Calculated properties

SevenNet-l3i5 (machine-learned potential) predicts that trigonal LaSiNbO6 [P-31c, no. 163] has a Hill shear modulus of 58.79 GPa, a Young's modulus E in the Hill approximation of 156.2 GPa, a second-order elastic constant C11 of 283.4 GPa, a second-order elastic constant C12 of 140.1 GPa, a second-order elastic constant C13 of 96.48 GPa and a second-order elastic constant C33 of 185.6 GPa.

MACE-MPA-0 (machine-learned potential) gives tetragonal Mg2La2Sb2O [I4/mmm, no. 139] a Hill shear modulus of 29.76 GPa, a Young's modulus E in the Hill approximation of 76.61 GPa, a second-order elastic constant C11 of 92.35 GPa, a second-order elastic constant C12 of 55.95 GPa, a second-order elastic constant C13 of 31.28 GPa and a second-order elastic constant C33 of 118.3 GPa.

PET-OMat-S (machine-learned potential) gives trigonal Hf3NbC2Si2 [P3m1, no. 156] a Hill shear modulus of 101.4 GPa, a Young's modulus E in the Hill approximation of 253.8 GPa, a second-order elastic constant C11 of 269.6 GPa, a second-order elastic constant C12 of 101.2 GPa, a second-order elastic constant C13 of 120.8 GPa and a second-order elastic constant C33 of 318.6 GPa.

MACE-MPA-0 (machine-learned potential) predicts that Mg3Ga2O6 [R3m] has a Hill shear modulus of 45.58 GPa, a Young's modulus E in the Hill approximation of 123.6 GPa, a second-order elastic constant C11 of 205.8 GPa, a second-order elastic constant C12 of 137.8 GPa, a second-order elastic constant C13 of 89.68 GPa and a second-order elastic constant C33 of 243.0 GPa.

PET-OMAD-S (machine-learned potential) gives Pd2Ge3 [P63/mmc] a Hill shear modulus of 19.98 GPa, a Young's modulus E in the Hill approximation of 56.72 GPa, a second-order elastic constant C11 of 131.9 GPa, a second-order elastic constant C12 of 114.6 GPa, a second-order elastic constant C13 of 95.29 GPa and a second-order elastic constant C33 of 188.6 GPa.

PET-OMat-S (machine-learned potential) predicts that trigonal Nb3Mn5Co3Al [P3m1, no. 156] has a Hill shear modulus of 79.73 GPa, a Young's modulus E in the Hill approximation of 210.3 GPa, a second-order elastic constant C11 of 306.6 GPa, a second-order elastic constant C12 of 136.2 GPa, a second-order elastic constant C13 of 131.4 GPa and a second-order elastic constant C33 of 327.2 GPa.

PET-MAD-S 1.6 (machine-learned potential) gives rhombohedral Cd4Hg3S6Se [R3m, no. 160] a Hill shear modulus of 13.45 GPa, a Young's modulus E in the Hill approximation of 37.37 GPa, a second-order elastic constant C11 of 80.02 GPa, a second-order elastic constant C12 of 47.97 GPa, a second-order elastic constant C13 of 41.55 GPa and a second-order elastic constant C33 of 85.12 GPa.

PET-OMat-S (machine-learned potential) gives La4Zr3TiBi2Sb2 [C2] a Hill shear modulus of 29.10 GPa, a Young's modulus E in the Hill approximation of 76.09 GPa, a polycrystalline Poisson's ratio ν (Hill average) of 0.307, a longitudinal wave speed cL in a polycrystal of 3.737 km/s, a vt (polycrystal) of 1.971 km/s and an elastic Debye temperature θD of 215.0 K.

EAM (force field) gives cubic Ti6PdPt [Pm-3, no. 200] a Hill shear modulus of 26.31 GPa, a Young's modulus E in the Hill approximation of 73.86 GPa, a second-order elastic constant C11 of 235.3 GPa, a second-order elastic constant C12 of 73.94 GPa, a second-order elastic constant C44 of 9.48 GPa and a polycrystalline Poisson's ratio ν (Hill average) of 0.404.

PET-MAD-S 1.6 (machine-learned potential) gives cubic BaSrAgP [F-43m, no. 216] a Hill shear modulus of 20.32 GPa, a Young's modulus E in the Hill approximation of 51.98 GPa, a second-order elastic constant C11 of 84.17 GPa, a second-order elastic constant C12 of 16.68 GPa, a second-order elastic constant C44 of 14.29 GPa and a polycrystalline Poisson's ratio ν (Hill average) of 0.279.

PET-OMat-S (machine-learned potential) predicts that tetragonal CoAu2Ni2 [I4mm, no. 107] has a Hill shear modulus of 52.09 GPa, a Young's modulus E in the Hill approximation of 141.3 GPa, a second-order elastic constant C11 of 232.3 GPa, a second-order elastic constant C12 of 124.7 GPa, a second-order elastic constant C13 of 146.6 GPa and a second-order elastic constant C33 of 185.8 GPa.

r²SCAN predicts that monoclinic ordered CaAlSi0.5Ge0.5O4F [C2, no. 5] has a Hill shear modulus of 73.17 GPa, a Young's modulus E in the Hill approximation of 185.2 GPa, a polycrystalline Poisson's ratio ν (Hill average) of 0.266, a longitudinal wave speed cL in a polycrystal of 7.817 km/s and a vt (polycrystal) of 4.415 km/s.

PBEsol gives rhombohedral Y3BiO6 [R-3, no. 148] a Hill shear modulus of 54.50 GPa, a Young's modulus E in the Hill approximation of 144.7 GPa, a second-order elastic constant C11 of 215.4 GPa, a second-order elastic constant C12 of 87.61 GPa and a second-order elastic constant C13 of 113.5 GPa.

PET-OMat-S (machine-learned potential) gives tetragonal MgGeBi2 [P4/mmm, no. 123] a Hill shear modulus of 7.11 GPa, a Young's modulus E in the Hill approximation of 20.32 GPa, a second-order elastic constant C11 of 52.90 GPa, a second-order elastic constant C12 of 45.50 GPa, a second-order elastic constant C13 of 42.17 GPa and a second-order elastic constant C33 of 60.69 GPa.

MACE-MPA-0 (machine-learned potential) predicts that tetragonal Mn4Co3Ni [I4/mmm, no. 139] has a Hill shear modulus of 92.94 GPa, a Young's modulus E in the Hill approximation of 236.3 GPa, a second-order elastic constant C11 of 326.3 GPa, a second-order elastic constant C12 of 54.36 GPa, a second-order elastic constant C13 of 136.4 GPa and a second-order elastic constant C33 of 241.0 GPa.

PET-OMat-S (machine-learned potential) gives monoclinic InCrGaF6 [C2, no. 5] a Hill shear modulus of 10.83 GPa, a Young's modulus E in the Hill approximation of 28.87 GPa, a polycrystalline Poisson's ratio ν (Hill average) of 0.333, a longitudinal wave speed cL in a polycrystal of 3.407 km/s, a vt (polycrystal) of 1.706 km/s and an elastic Debye temperature θD of 219.9 K.

PET-MAD-S 1.6 (machine-learned potential) predicts that orthorhombic NbV2Sb [Ama2, no. 40] has a Hill shear modulus of 82.03 GPa, a Young's modulus E in the Hill approximation of 209.1 GPa, a polycrystalline Poisson's ratio ν (Hill average) of 0.274, a longitudinal wave speed cL in a polycrystal of 5.685 km/s, a vt (polycrystal) of 3.170 km/s and an elastic Debye temperature θD of 416.2 K.

PBEsol gives tetragonal MnGe4Se5 [I4, no. 79] (remark: not the ground state) a Hill shear modulus of 36.46 GPa, a Young's modulus E in the Hill approximation of 89.98 GPa, a second-order elastic constant C11 of 151.1 GPa, a second-order elastic constant C12 of 31.05 GPa, a second-order elastic constant C13 of 4.52 GPa and a second-order elastic constant C33 of 130.4 GPa.

MACE-MPA-0 (machine-learned potential) gives tetragonal NbCo3Ti2 [P4/mmm, no. 123] a Hill shear modulus of 46.14 GPa, a Young's modulus E in the Hill approximation of 127.3 GPa, a second-order elastic constant C11 of 209.8 GPa, a second-order elastic constant C12 of 145.0 GPa, a second-order elastic constant C13 of 158.3 GPa and a second-order elastic constant C33 of 260.8 GPa.

PBEsol gives cassiterite (SnO2) a Hill shear modulus of 87.76 GPa, a Young's modulus E in the Hill approximation of 228.2 GPa, a ΔE relative to Pbca of -57.33 meV per atom, a polycrystalline Poisson's ratio ν (Hill average) of 0.300, a longitudinal wave speed cL in a polycrystal of 6.710 km/s and a vt (polycrystal) of 3.585 km/s. When it is measured, the shear modulus is 101.8 GPa (rutile), the Young's modulus is 230 GPa (typical, dense ceramic), the Poisson's ratio is 0.29 (298 K), the longitudinal speed of sound is 6.95 km/s (cassiterite, mean value for mineral) and the transverse speed of sound is 3.818 km/s (rutile, 298 K, Hill average from single-crystal constants, ultrasonic pulse).

PET-OMAD-S (machine-learned potential) gives rhombohedral Ta7Ag6 [R-3m, no. 166] a Hill shear modulus of 60.04 GPa, a Young's modulus E in the Hill approximation of 162.5 GPa, a second-order elastic constant C11 of 293.1 GPa, a second-order elastic constant C12 of 164.0 GPa, a second-order elastic constant C13 of 124.3 GPa and a second-order elastic constant C33 of 260.3 GPa.

rVV10 predicts that triclinic C6H8Tl2O4 [P-1, no. 2] has a Hill shear modulus of 7.22 GPa, a Young's modulus E in the Hill approximation of 19.96 GPa and a polycrystalline Poisson's ratio ν (Hill average) of 0.382.

PET-MAD-S 1.6+D3(BJ) (machine-learned potential) gives monoclinic ordered Cs1.5K0.5AgAs [Pm, no. 6] a Hill shear modulus of 9.14 GPa, a Young's modulus E in the Hill approximation of 23.89 GPa, a polycrystalline Poisson's ratio ν (Hill average) of 0.307, a longitudinal wave speed cL in a polycrystal of 2.588 km/s, a vt (polycrystal) of 1.367 km/s and an elastic Debye temperature θD of 140.3 K.

SevenNet-0 (machine-learned potential) predicts that orthorhombic Pd4NiAgSn2 [Pmmm, no. 47] has a Hill shear modulus of 30.46 GPa, a Young's modulus E in the Hill approximation of 85.02 GPa, a polycrystalline Poisson's ratio ν (Hill average) of 0.395, a longitudinal wave speed cL in a polycrystal of 4.094 km/s, a vt (polycrystal) of 1.703 km/s and an elastic Debye temperature θD of 225.8 K.